First-principles data

1. PbGa2Y3Ge in Cm, monoclinic: mBEEF (remark: doubtful: it includes the strain energy of another functional's geometry) formation energy from the elements -0.75 eV/atom
2. C7H8Se in P2_1, monoclinic, at a pressure of 2 GPa: HSE06+D3(BJ) computed smallest valence-to-conduction band gap at the same k-point 3.968 eV
3. PdTi4Hf2Sb in Pm, monoclinic: DFT-HSE06 average volume per atom 18.1 Å^3/atom
4. Cu2Pt3Ba in P6/mmm, hexagonal, -2.4% axial strain in the [0001] direction: DFT-r2SCAN mean strain normal to the load axis 0.814 %
5. MoSrS3 in Pm-3m, cubic: DFT-PBEsol DOS near EF (about ±0.2 eV) 0.505 states/eV per atom
6. BiTi in P6_3/mmc, hexagonal, initially P63/mmc: MACE-MPA-0 (machine-learned potential) formation energy from the elements -0.06 eV/atom
7. TaW3Se8 in Imm2: GFN1-xTB (tight binding) average volume per atom 18.5 Å^3/atom
8. CaNiN in P4/mmm, -1.6% uniaxial strain along [001]: DFT-PBEsol computed energy gap 0.00 eV
9. Ba2Ca2SbBiS in I4mm, tetragonal: DFT-PBEsol formation energy from the elements -1.38 eV/atom
10. UCuAs2 in P4/nmm: DFT-HSE06 DOS near EF (about ±0.2 eV) 0.278 states/eV per atom, spin polarisation of the electronic states near the Fermi level 38.67 %, maximum local spin moment 2.017 μB
11. MgCaPH in R-3m, rhombohedral, under biaxial strain of +2% in the (0001) plane, other dimensions fixed: DFT-HSE06 average electron effective mass 0.48 m_0
12. kesterite copper zinc tin selenide in I-4, tetragonal: r2SCAN+rVV10 (remark: doubtful: it includes the strain energy of another functional's geometry) formation energy from the elements -0.46 eV/atom; vs experiment: formation enthalpy = -391.91 kJ/mol (298 K, calorimetry from elements)